DFT results

Compound  Space group  Method  Real part of the dielectric function at 633 nm  Optical dielectric constant (imaginary part, 633 nm)
Ba8Pt3Cu  R-3m, no. 166  r2SCAN+rVV10  -3.3  7.6
Hf2Ni3IrSi4  P-4m2, no. 115  r²SCAN  8.3  19
Fe3Co4  R-3m  r²SCAN  0.68  15
BaPd2Si  Cmcm, no. 63  r²SCAN  0.30  11
half-Heusler MgPtSb  -  r²SCAN  -2.9  2.8
Ca2PtAg  Fm-3m, no. 225  r²SCAN  -11  12
Ta6WRu5  Immm, no. 71  r²SCAN  11  25
Zr2IrSi  Amm2, no. 38  r²SCAN  -3.6  30